[PBE] orthorhombic In₂AlP₂As(1 0 0) surface (#44), 8.3 Å film (remark: doubtful: the k-points may have missed a band edge, or a crossing of bands): EA = 3.9 eV
[LDA] tetragonal Hg₂MgSeTe₂(1 0 0) surface (#119), 4.6 Å film: EA = 4.4 eV
[PBE] hexagonal ScH₂Cl(112̄0) surface (#191), 3.6 Å film: EA = 4.1 eV
[rev-vdW-DF2] trigonal ordered Cd₀.₅Hg₀.₅S(112̄0) surface (#156), 4.1 Å film: EA = 4.3 eV